Formula & Space group & Functional & Remark & Result & observed \\
\hline
Cd$_{3}$Te$_{4}$Zn & I$\bar{4}$2m & r²SCAN+rVV10 & - & calculated E$_{g}$ (direct) 1.26 eV & - \\
SiTe & R3m & DFT-HSE06 & - & calculated E$_{g}$ (direct) 0.47 eV; calculated band gap in the presence of spin-orbit coupling 0.10 eV & SiTe (amorphous): optical gap 1.24 eV (mobility edge to mobility edge transition, pump-probe reflectivity) \\
NaLaMgTeO6 & P21/m & DFT-HSE06 & - & calculated E$_{g}$ (direct) 4.87 eV; calculated band gap in the presence of spin-orbit coupling 4.85 eV & - \\
tricalcium aluminate & R$\bar{3}$m & DFT-HSE06 & - & calculated E$_{g}$ (direct) 4.76 eV & - \\
Ag$_{2}$GeSSe$_{2}$ & Cmc2$_{1}$ & DFT-HSE06 & - & calculated E$_{g}$ (direct) 1.30 eV; calculated band gap in the presence of spin-orbit coupling 1.05 eV & - \\
Ba3Hf2O7 & I4/mmm & DFT-HSE06 & - & calculated E$_{g}$ (direct) 5.29 eV & - \\
B$_{2}$Bi$_{2}$O$_{7}$Sr & P6$_{3}$/m & DFT-HSE06 & - & calculated E$_{g}$ (direct) 4.05 eV & - \\
CsDySe$_{2}$ & R$\bar{3}$m & DFT-HSE06 & 4f levels left out & calculated E$_{g}$ (direct) 3.39 eV; calculated band gap in the presence of spin-orbit coupling 2.46 eV & - \\